Calculated properties

InRu4Zr5 in P4/mmm, no. 123 / r²SCAN / average partial charge on zirconium by Bader partitioning: 1.43 e / average partial charge on ruthenium by Bader partitioning: -1.57 e / average partial charge on indium by Bader partitioning: -0.87 e